Calculated properties

DD-RSH-CAM gives Be on W's site in WO3 (P21/c) (remark: this charge state isn't settled) a nearest-neighbour Be–O distance, charge state -4 of 1.54 Å and an off-centre displacement of the Be atom at charge -4 of 0.88 Å.
r2SCAN gives a substitutional beryllium impurity at the magnesium site (Be_Mg) in ordered Mg₀.₅Zn₀.₅O (No. 26) (an ordered alloy) a nearest-neighbour Be–O distance, charge state +1 of 1.60 Å and an off-centre displacement of the Be atom at charge +1 of 0.46 Å.
DD-RSH-CAM predicts that a substitutional beryllium impurity at the yttrium site (Be_Y) in YAG (yttrium aluminium garnet) (remark: this charge state isn't settled) has a nearest-neighbour Be–O distance, charge state +3 of 1.58 Å, an off-centre displacement of the Be atom at charge +3 of 0.97 Å, a nearest-neighbour Be–O distance, charge state +1 of 1.56 Å, an off-centre displacement of the Be atom at charge +1 of 1.39 Å, a nearest-neighbour Be–O distance, charge state 0 of 1.56 Å and an off-centre displacement of the Be atom at charge 0 of 1.39 Å.
r2SCAN predicts that a substitutional beryllium impurity at the strontium site (Be_Sr) in cubic strontium titanium trioxide (No. 221) (remark: this charge state isn't settled) has a nearest-neighbour Be–O distance, charge state 0 of 1.58 Å and an off-centre displacement of the Be atom at charge 0 of 1.40 Å.